Computed values

IrO6Ru2 in #164 by HSEsol+SOC => calculated band gap 0.00 eV
CaO3Sb in #12 by DFT (PBEsol) => reciprocal of the direction-averaged inverse hole effective mass 1.041 m_0, polycrystalline shear modulus in the Voigt-Reuss-Hill approximation 51.56 GPa, VRH-averaged elastic modulus E 137.8 GPa, Voigt-Reuss-Hill Poisson ratio ν_VRH 0.337, longitudinal sound speed in the polycrystalline material 6.368 km s⁻¹